Computed values

We ran PBEsol on Au$_2$GaSbSn$_2$ (P$\bar{4}$m2, No. 115) (remark: doubtful) and found that its N(E) within ~0.4 eV of E$_F$ is 0.490 states/eV per atom.
When Ti substituting for Zr in Zr2TaC2N (I4/mmm) (1 in 10) is calculated with r²SCAN, the N(E) within ~0.4 eV of E$_F$ is 0.278 states/eV per atom.
We ran PBE on a B substitutional on N (site 1 of 2) in C$_2$Hf$_5$N$_3$ (C2/m, No. 12) (1 in 9) and found that its N(E) within ~0.4 eV of E$_F$ is 0.220 states/eV per atom.
We ran r²SCAN on a Ti substitutional on Zr in ordered Hf$_{0.6}$Zr$_{0.4}$N (C2/m, No. 12) (1 in 6) and found that its N(E) within ~0.4 eV of E$_F$ is 0.317 states/eV per atom.
We ran rSCAN on rock-salt TiN (Fm-3m) and found that its N(E) within ~0.4 eV of E$_F$ is 0.402 states/eV per atom.
We ran PBEsol on a neutral Mo-on-S antisite (3-fold site) in MoS3 (Imma) (32-atom cell) and found that its N(E) within ~0.4 eV of E$_F$ is 0.566 states/eV per atom.
We ran AM05 on neutral antisite Pb on the Cd sublattice in CdPbTe$_2$ (R$\bar{3}$m, No. 166) (28-atom cell) (remark: doubtful) and found that its N(E) within ~0.4 eV of E$_F$ is 0.123 states/eV per atom.
We ran r²SCAN on neutral antisite Ru on the Ta sublattice in Ru$_2$TaTi (P4/mmm, No. 123) (32-atom cell) and found that its N(E) within ~0.4 eV of E$_F$ is 0.506 states/eV per atom.
We ran SCAN on HfN (P63/mmc) and found that its N(E) within ~0.4 eV of E$_F$ is 0.220 states/eV per atom.
We ran r²SCAN on a neutral Li vacancy in LiPd$_7$ (Fm$\bar{3}$m, No. 225) (32-atom cell) (remark: doubtful) and found that its N(E) within ~0.4 eV of E$_F$ is 1.175 states/eV per atom.
When a Zr substitutional on Hf in Hf$_2$N$_4$TiV (Cmmm, No. 65) (12.5% Zr) is calculated with vdW-DF-cx, the N(E) within ~0.4 eV of E$_F$ is 0.442 states/eV per atom, the spin polarization near the Fermi level is 2.37 %, the total magnetization of the cell is 3.851 μB and the maximum local spin moment is 1.223 μB.
We ran r²SCAN on a neutral Sr vacancy in Ag$_2$Sr (Imma, No. 74) (24-atom cell) and found that its N(E) within ~0.4 eV of E$_F$ is 0.336 states/eV per atom.
We ran optB88-vdW on Se$_8$TaZr$_3$ (P2/m, No. 10) and found that its N(E) within ~0.4 eV of E$_F$ is 0.292 states/eV per atom.
We ran r²SCAN on an Al substitutional on Mg in half-Heusler CuMgSn (1 in 8) and found that its N(E) within ~0.4 eV of E$_F$ is 0.301 states/eV per atom.
When As$_2$CoNi (Pnnm, No. 58) is calculated with LDA, the N(E) within ~0.4 eV of E$_F$ is 0.669 states/eV per atom.
We ran revPBE on Au$_2$Ni$_3$Pd$_2$Pt (Fmm2, No. 42) (remark: doubtful: the average over energy may be far from the value at the Fermi level itself, and can even change the other way) and found that its N(E) within ~0.4 eV of E$_F$ is 1.364 states/eV per atom and its spin polarization near the Fermi level is -59.94 %.